According to r²SCAN, a zinc substitutional on indium in Hf<sub>6</sub>RuIn<sub>2</sub> (space group P-62m, no. 189) (sublattice concentration 1/6) has an energy of substitution of 0.47 eV.